First-principles data

Calculations on Li6NBr2Cl [I4/m] with DFT (r2SCAN) yield a me* of 0.39 m₀.
With r2SCAN+rVV10, we obtain for KAgZnCl5 [C2/c] a me* of 0.82 m₀.
Calculations on C6H8N4O6S2 [C2/c] with r2SCAN+rVV10 yield a me* of 8.50 m₀.
With r2SCAN+rVV10, we obtain for KAu3SeS [P3m1] a me* of 0.44 m₀.